Simulation summary

[r²SCAN+rVV10] Pd7Bi8(01-11) surface in P-3m1, trigonal: surface formation energy = 0.94 J/m^2
[r²SCAN] W7Tc5Zn2Si22 in Cmmm: density = 8.81 g cm⁻³, energy relative to competing phases = 19 meV/atom, cohesion energy = 5.73 eV atom⁻¹, N(EF) = 0.13 per eV per atom
[r²SCAN+rVV10] AuSn3Se2 in I4/mmm, tetragonal: density = 7.97 g cm⁻³, energy relative to competing phases = 44 meV/atom, cohesion energy = 3.59 eV atom⁻¹, N(EF) = 0.27 per eV per atom
[r²SCAN] ordered TiGa0.5Al0.5(203) surface in P4/mmm, tetragonal: workfunction = 4.19 eV
[r²SCAN] CsKSn2O3(0001) surface in R-3m, rhombohedral: ionisation energy = 2.72 eV
[r²SCAN] Bi2TeO6 in P321, trigonal: cell volume per atom = 15.0 A^3/atom
[r²SCAN+rVV10] MgIn2S4 in Fd-3m: density = 4.08 g cm⁻³, energy relative to competing phases = -10 meV/atom, cohesion energy = 3.82 eV atom⁻¹ [measured: density 4.132 g/cm³ (spinel, X-ray density)]
[r²SCAN] CsSrHf6N9 in P312, trigonal: modulus of elasticity in shear = 73 GPa, Young modulus = 188 GPa
[DD-RSH-CAM with spin-orbit coupling] Ba5SrMg2Si4O16 in C2, monoclinic: calculated bandgap difference (lowest direct − fundamental, DD-RSH-CAM) = 0.00 eV
[r²SCAN] TlRh2O4 in Fd-3m: net spin moment = 0.00 μB per atom
[r²SCAN] SrPtO3 in Pnma, orthorhombic: heat of formation = -1.67 eV atom⁻¹
[the study of adsorption in HSE06 (starting from r²SCAN's structures)] carborundum(100) surface in I4cm, tetragonal, slab: large: HSE06 adsorption energy of H = 0.08 eV
[HSE] Cu2O in Pn-3m: calculated Eg (direct) = 2.03 eV [measured: band gap 2.1 eV (cuprite)]
[HSE] AlTiNbO6 in Cmmm, orthorhombic: calculated Eg (direct) = 3.37 eV
[HSE] Be4WN4 in R3m: calculated Eg (direct) = 2.58 eV, calculated band gap with SOC = 2.41 eV
[HSE06+D3] Cd2GeS4 in I-4: net spin moment = 0.00 μB per atom
[r²SCAN] monoclinic lutetium sesquioxide: density = 10.28 g cm⁻³, energy relative to competing phases = 43 meV/atom, cohesion energy = 7.25 eV atom⁻¹ [measured: Lu2O3 (Ia-3): density 9.4 g/cm³ (powder)]
[r²SCAN with independent particles and HSE06's gap, at long wavelengths] Cd2Al2O5 in Cc, monoclinic, gap: HSE06, wavelength: 589, thickness: 500: index of refraction n(λ → ∞) at the independent-particle level = 1.89, independent-particle birefringence Δn in the long-wavelength limit = 0.005
[HSE] MgZnSi2As4 in I-4, tetragonal: heat of formation = -0.32 eV atom⁻¹
[r²SCAN+rVV10] KS4 in C2, monoclinic: density = 2.02 g cm⁻³, energy relative to competing phases = 27 meV/atom, cohesion energy = 3.12 eV atom⁻¹
[LDA] LaPt4Hg in F-43m, (211) surface: surface formation energy = 1.81 J/m^2
[r²SCAN+rVV10] CsNdTe2(0001) surface in P6_3/mmc, hexagonal (remark: about 2.9 eV more on a face of like energy; 4f levels left out): semilocal EA = 0.04 eV, semilocal ionization energy = 1.60 eV
[r²SCAN] AcN2(111) surface in C2/c, monoclinic (remark: on (111), next to Ac and N): energy barrier for dissociating gaseous H2 on the surface (r²SCAN) = 0.16 eV, r²SCAN barrier height ΔE‡ for dissociating adsorbed H2 = 0.30 eV, r2SCAN transition-state energy for H2 dissociation = 0.16 eV, DFT-r2SCAN energy of side-by-side H2 dissociation products = -0.37 eV
[r²SCAN] La5Tl2 in C2/c, monoclinic: incompressibility = 37 GPa